Calculated properties

Q: What does one-shot HSE06 on r²SCAN+rVV10 orbitals and geometries give for a free-standing (100) film of 7 cation layers cut from monoclinic (P21/c) Hf0.5Zr0.5O2 (Hf and Zr in alternate planes, bare) (remark: not checked against measurements; the k-mesh can miss a band edge)?
A: The electron affinity (from the bulk band edge, face with the higher vacuum level) is 3.11 eV and the electron affinity (from the bulk band edge, face with the lower vacuum level) is 2.88 eV.

Task: estimate the one-shot HSE06 on r²SCAN+rVV10 orbitals and geometries result for a free-standing ZrO2 slab (parent phase: tetragonal P42/nmc, orientation: (100), cation layers: 8) (hkl in the 3.6 × 3.6 × 5.2 Å cell setting, 5 H2O/37 Å² adsorbed on each face) (remark: not checked against measurements; some molecules are loosely bound and turn easily; sensitive to the arrangement of H; the k-mesh can miss a band edge).
Answer: electron affinity (from the bulk band edge, mean of both faces) 1.02 eV

Q: What does HSE06 on r²SCAN+rVV10 geometries give for an unsupported 6-cation-layer HfO2 (100) slab cleaved from the antipolar Pbca phase (hkl in the 10.0 × 5.2 × 5.0 Å cell setting, 2 HCl/26 Å² adsorbed on each face) (remark: not checked against measurements; sensitive to the arrangement of H; the k-mesh can miss a band edge)?
A: The electron affinity (from the bulk band edge, mean of both faces) is 3.58 eV.

Task: estimate the one-shot HSE06 on r²SCAN+rVV10 orbitals and geometries result for a suspended 8-cation-layer-thick TiO2 membrane cut parallel to the (100) plane of anatase (I41/amd) (2×1 in-plane cell, uptake of 2 H2O per face per 72 Å²) (remark: not checked against measurements; sensitive to the arrangement of H; one-shot gaps come out too wide in this compound; the k-mesh can miss a band edge).
Answer: electron affinity (mean of both faces) 3.47 eV and calculated band gap (counting any surface states) 4.33 eV